Cl⁺ fragment ion production via e⁻ + VOCl → VO + Cl⁺ + 2e⁻ in the gas phase by ωB97M-V//ωB97X-D3(BJ) (remark: not checked against measurements) => thermodynamic energy threshold E$_{thr}$ at 0 K 17.51 eV